Crystal & Symmetry & Functional & Remark & Result \\
\hline
magnesium nickel iodide (Mg₂NiI₆) & P3̄1m, no. 162 & HSE & - & calculated band gap 2.87 eV \\
intermetallic TaPd₉Ga₂ & P4/mmm, no. 123 & r²SCAN & - & states at Fermi level with spin-orbit coupling 0.37 per eV per atom \\
intermetallic Ca₂RhZn₆ & P3̄m1, no. 164 & r²SCAN & - & states at the Fermi level 0.37 per eV per atom \\
magnesium platinum gallium germanide (Mg₃PtGa₃Ge₂) & P6̄2m, no. 189 & r²SCAN & - & energy of formation -0.39 eV/atom \\
intermetallic Y₃Pd₂ & R3̄, no. 148 & r²SCAN & - & states at the Fermi level per eV per atom of its element (Y 4d) 1.27; states at the Fermi level per eV per atom of its element (Pd 4d) 0.13 \\
Cs₅P₂I & I4/mcm, no. 140 & r²SCAN+rVV10 & - & mean Bader charge (Cs) 0.68 e; mean Bader charge (P) -1.30 e; mean Bader charge (I) -0.82 e \\
KPdSb2 & R3m & r²SCAN+rVV10 & - & nearest neighbours (Pd–Sb) 2.69 Å; nearest neighbours (K–Sb) 3.48 Å \\
PdTi4S8 & F-43m & r²SCAN & - & states at the Fermi level per eV per atom of its element (Pd 4d) 0.31; states at the Fermi level per eV per atom of its element (Ti 3d) 0.28; states at the Fermi level per eV per atom of its element (S 3p) 0.065 \\
intermetallic ZrAu₅ & P6̄2m, no. 189 & r²SCAN & - & states at the Fermi level per eV per atom of its element (Zr 4d) 1.68; states at the Fermi level per eV per atom of its element (Au 5d) 0.14 \\
intermetallic AgAu₄Zn₈ & Pmm2, no. 25 & r²SCAN & - & mean Bader charge (Ag) -0.07 e; mean Bader charge (Au) -0.70 e; mean Bader charge (Zn) 0.36 e \\
CaIr2GaGe & P4/nmm & r²SCAN & - & elastic constant (C11) 209 GPa; elastic constant (C12) 95.5 GPa; elastic constant (C13) 124 GPa; elastic constant (C33) 212 GPa; elastic constant (C44) 42.7 GPa; elastic constant (C66) 64.1 GPa \\
hafnium zinc nitride (Hf₂ZnN) & P6₃/mmc, no. 194 & r²SCAN & - & mean Bader charge (Hf) 1.56 e; mean Bader charge (Zn) -1.10 e; mean Bader charge (N) -2.02 e \\
rubidium potassium iron oxide (Rb₃KFe₂O₈) & P3̄m1, no. 164 & r²SCAN+U & - & distance to the next valence band of its spin 0.00 eV \\
samarium cobalt boride (SmCo₄B₄) & P4₂/n, no. 86 & r²SCAN & - & volume 10.2 Å³/atom \\
thallium manganese palladium bromide (Tl₂MnPdBr₆) & C2/m, no. 12 & r²SCAN+U+rVV10 & - & sizes of spin moments (with spin-orbit coupling, Mn) 4.47 μB \\
ZnScInTe3 & Pnma & r²SCAN+rVV10 & - & electron density of states mass 1.6 m_e; effective density of conduction states at 300 K 5e+19 per cm³; distance to the next conduction band 0.00 eV; hole mass 0.49 m_e; hole density of states mass 1.1 m_e; effective density of valence states at 300 K 2.8e+19 per cm³ \\
strontium antimonide (SrSb₂) & P2₁/m, no. 11 & r²SCAN+rVV10 & - & wavelength (dip in reflectance) 600 nm; reflectance (dip in reflectance) 46 % \\
intermetallic Pt₅Cu₃ & P1, no. 1 & r²SCAN & - & electrons per atom (filled shells, Pt 5d) 9.0; band centre from the Fermi level (filled shells, Pt 5d) -3.38 eV; electrons per atom (filled shells, Cu 3d) 9.7; band centre from the Fermi level (filled shells, Cu 3d) -2.36 eV \\
hafnium zirconium tin carbide (Hf₃ZrSn₂C₂) & P3m1, no. 156 & r²SCAN & - & mean interband ε2 from 800 to 2500 nm 21 \\
scandium rhenium oxide (ScRe₂O₆) & P2₁/c, no. 14 & r²SCAN & metallic, and in good metals electrons carry most of the heat & bulk over shear modulus 2.08; longitudinal sound speed 6.95 km/s; transverse sound speed 3.77 km/s; mean sound speed 4.20 km/s; Debye temperature 560 K; minimum lattice thermal conductivity 1.6 W/(m K) \\
bismuth oxide (Bi₂O₃) & P1, no. 1 & r²SCAN & - & nearest neighbours (Bi–O) 2.08 Å \\
CH₄O₇P₂Pu & P1̄, no. 2 & r²SCAN+rVV10 & - & electrons per atom (filled shells, C 2p) 3.6; band centre from the valence band top (filled shells, C 2p) -4.31 eV; electrons per atom (filled shells, P 3p) 1.2; band centre from the valence band top (filled shells, P 3p) -5.33 eV; electrons per atom (filled shells, O 2p) 4.9; band centre from the valence band top (filled shells, O 2p) -3.16 eV \\
intermetallic Ti₄VZn₅ & Pmmm, no. 47 & r²SCAN & metallic, and in good metals electrons carry most of the heat & bulk over shear modulus 1.71; longitudinal sound speed 5.72 km/s; transverse sound speed 3.27 km/s; mean sound speed 3.64 km/s; Debye temperature 439 K; minimum lattice thermal conductivity 1.1 W/(m K) \\
Ca7ZrN6 & Ibam & HSE & - & calculated least direct gap 2.23 eV; calculated band gap with spin-orbit coupling 2.07 eV \\